Q: What does DFT-r2SCAN give for KNaGdNbO5 in P4/nmm (remark: the magnetic order is undecided)?
A: The largest atomic moment is 6.90 μB, the magnetisation is 0.62 T and the lead of parallel spins over the best other order is 0.0 meV per magnetic atom.